Simulation summary

- GeHfNi (P63mc), (10-10) face, 10.5 Å slab: DFT-PBEsol near-Fermi-level density of states (DOS, window half-width ≈ 0.2 eV) 0.637 states/eV per atom
- AgTlO2 (R-3m): DFT-PBEsol near-Fermi-level density of states (DOS, window half-width ≈ 0.2 eV) 0.251 states/eV per atom, ⟨vF⟩ 2.371 10⁵ m/s
- Pu (Fddd), (010) face, 12.4 Å slab: DFT-PBEsol near-Fermi-level density of states (DOS, window half-width ≈ 0.2 eV) 2.594 states/eV per atom
- AgAl2Cu4Ni (R3m), (11-20) face, 8.3 Å slab: DFT-HSE06 (remark: doubtful) near-Fermi-level density of states (DOS, window half-width ≈ 0.2 eV) 0.296 states/eV per atom
- AlRh2Sc3 (P4/mmm), (101) face, 12.3 Å slab: DFT-r2SCAN (remark: doubtful) near-Fermi-level density of states (DOS, window half-width ≈ 0.2 eV) 0.598 states/eV per atom
- Sc2RuAl3 (P63/mmc), (10-10) surface, 9.1 Å film: DFT-HSE06 near-Fermi-level density of states (DOS, window half-width ≈ 0.2 eV) 0.489 states/eV per atom
- F6KPt (R-3m), (11-20) face, 7.6 Å slab: r²SCAN+D3(BJ)+SOC (remark: doubtful: the average over energy may be far from the value at the Fermi level itself, and can even change the other way) near-Fermi-level density of states (DOS, window half-width ≈ 0.2 eV) 0.703 states/eV per atom
- Ni3Sc2Si (P63/mmc), (10-10) face, 12.8 Å slab: r²SCAN+rVV10 near-Fermi-level density of states (DOS, window half-width ≈ 0.2 eV) 0.691 states/eV per atom
- InGa4P2Sb3 (R3m): SG4 near-Fermi-level density of states (DOS, window half-width ≈ 0.2 eV) 0.034 states/eV per atom
- CuFePd2 (I4/mmm), (100) face, 3.9 Å slab: DFT-r2SCAN near-Fermi-level density of states (DOS, window half-width ≈ 0.2 eV) 0.628 states/eV per atom, spin polarization P close to the Fermi level -53.06 %, maximum atom-resolved spin moment 3.467 Bohr magnetons
- AgMgSr6 (I4/mmm): DFT-r2SCAN near-Fermi-level density of states (DOS, window half-width ≈ 0.2 eV) 1.047 states/eV per atom
- OPRhY (P4/nmm): DFT-r2SCAN near-Fermi-level density of states (DOS, window half-width ≈ 0.2 eV) 0.485 states/eV per atom